| Crystal | Case | Method | Remark | Log10 of the reaction probability per collision from the gas (300 °C, if the layer doesn't block it) |
|---|---|---|---|---|
| (CH3)2NNH2(ads) → CH3N(CH2)NH2(ads) + H(ads) on Ir(111) with 1.9 nm⁻² of preadsorbed hexafluoroacetylacetonate | 1.61 nm² cell, hfac: hexafluoroacetylacetonate | harmonic transition-state theory on r²SCAN+rVV10//rev-vdW-DF2 | the same calculation in rev-vdW-DF2 missed its lab check on clean surfaces' barriers; any barrier to entering the layer is left out; may be too fast, as any rise to the separated fragments isn't counted | 0.0 |
| reaction Rh(acac)(cod)* → Rh(cod)* + acac* on Rh(111) precovered with 7.6 O per nm² | 1.57 nm² cell, acac: acetylacetonate, cod: 1,5-cyclooctadiene | harmonic transition-state theory on RPBE//rev-vdW-DF2 | the layer has a lower arrangement that the search missed; the layer rearranges into a higher form than its reference, and a lower one may exist; the search may have missed a lower arrangement of the layer; may be too fast, as any rise to the separated fragments isn't counted | -28.1 |